DFT results

Compound & Space group & System & Method & Result \\
\hline
wurtzite AlSb & P63mc & -2.4% biaxial strain in the (11-20) plane & PBE & strain energy 11.43 meV atom⁻¹; average in-plane normal stress (+ tensile, − compressive) -2.512 GPa \\
Al1 La1 O6 Sc2 & R3, #146 & at 12 GPa & LDA & harmonic average of the effective mass of holes over crystal directions 1.765 m_0 \\
Cd5 S1 Te4 & R3m, #160 & - & PBEsol & mean atomic volume 32.4 Å³/atom \\
Al2 Mg3 N4 & C2/c, #15 & +2.4% [100] uniaxial strain, lateral dimensions fixed & PBEsol & electron effective mass m* 0.26 m_0 \\